DFT results

tetragonal SiS2 in I4/mcm, at the lattice parameters of SiSe2 / TASK / reciprocal of the direction-averaged inverse hole effective mass 2.337 m₀